We ran DFT-r2SCAN on Pd3S4 [Fd-3m] and found that its N(E_F) is 0.28 per eV per atom.
When Ni5S8 [F-43m] is calculated with DFT-r2SCAN, the interband ε_2 at 0.5 eV is 24, the interband ε_2 at 0.75 eV is 40, the interband ε_2 at 1 eV is 31, the interband ε_2 at 1.25 eV is 36, the interband ε_2 at 1.5 eV is 23 and the interband ε_2 at 2 eV is 15.
When Au6ZnSb [C2/m] is calculated with DFT-r2SCAN, the reflectance at a wavelength of 450 nm is 62 %, the reflectance at a wavelength of 550 nm is 66 %, the reflectance at a wavelength of 633 nm is 70 % and the reflectance at a wavelength of 650 nm is 71 %.
We ran DFT-r2SCAN on Hf2CP [R-3m] and found that its calculated E_g^SOC is 0.00 eV.
We ran GW (G0W0 from r2SCAN) on La3Cu3Sb4 [I-43d] and found that its Z(VBM) is 0.76 and its quasiparticle weight at the conduction band minimum is 0.76.
We ran r2SCAN+U+rVV10 on InCrBr3 [P21/c] and found that its slope of E_g versus pressure is -152 meV/GPa, its calculated volume deformation potential of the band gap a_V is 2.89 eV, its calculated volume deformation potential of the minimum direct band gap is 2.83 eV, its logarithmic derivative of the magnetic moment with respect to volume is 0.08 and its bulk modulus B is 19.1 GPa.
We ran r2SCAN+rVV10 shifted to the HSE06 gap on BaCaPBr [R3m] and found that its refractive index perpendicular to the c axis at 589 nm is 2.68 and its refractive index for 589 nm light polarised parallel to the c-axis is 2.56.
When EuZnSbF [P4/nmm] is calculated with DFT-r2SCAN, the absolute value of the nuclear quadrupole coupling constant of zinc is 4.05 MHz, the max. NQR freq. (Zn) is 1.22 MHz, the electric field gradient V_zz at Sb is 1.36 ×10²¹ V/m², the η_Q(Sb) is 0.11, the absolute value of the nuclear quadrupole coupling constant of antimony is 17.8 MHz and the max. NQR freq. (Sb) is 5.33 MHz.
We ran r2SCAN+U on Ag3Ni3TeO8 [C2/m] and found that its net spin moment with SOC is 1.27 μB per formula unit.
When Zr3Ni2 [P4/mbm] is calculated with DFT-r2SCAN, the unscreened Drude plasma energy is 2.97 eV, the smallest principal Drude plasma energy ħω_p is 2.31 eV, the lowest-energy plasmon is 15.50 eV, the plasmonic quality factor −ε_1/ε_2 at 633 nm is 0.26, the α_s (opaque sample) is 37 % and the fraction of daylight transmitted by a 10-nm-thick film is 23 %.
When NaPmTe2 [R-3m] is calculated with r2SCAN+rVV10, the V/N is 32.4 Å³/atom.
When BaAg6P2 [P4/mmm] is calculated with DFT-r2SCAN, the wavelength of the dip in R(λ) is 400 nm and the R at the reflectance dip is 38 %.
When Ir2ZnB2 [I4/mmm] is calculated with DFT-r2SCAN, the average interband contribution to Im(ε) in the 800–2500 nm range is 19.
We ran DFT-r2SCAN on Sc2HgTl [Fm-3m] and found that its size of the spin moment per scandium atom with spin-orbit interaction included is 0.28 μ_B and its net spin moment with SOC is 0.82 μB per formula unit.
When Ge2OF4 [Cc] is calculated with r2SCAN+rVV10, the conduction-band effective mass is 1.90 m_0.
When CoPtGe2 [Pmc21] is calculated with DFT-r2SCAN, the N_3d(E_F) of Co in states/(eV·Co atom) is 0.31, the N_5d(E_F) of Pt in states/(eV·Pt atom) is 0.086, the N_4s(E_F) of Ge in states/(eV·Ge atom) is 0.020 and the N_4p(E_F) of Ge in states/(eV·Ge atom) is 0.10.